Computed values

Compound	Symmetry	Theory	Remark	ω_max(Γ) [cm^-1]
Pd-Pt-Ag compound Pd₂PtAg	P4/mmm	HSE06	without LO-TO splitting	192
radium platinum bromide (RaPtBr₆)	R3̄m	HSE06	without LO-TO splitting	225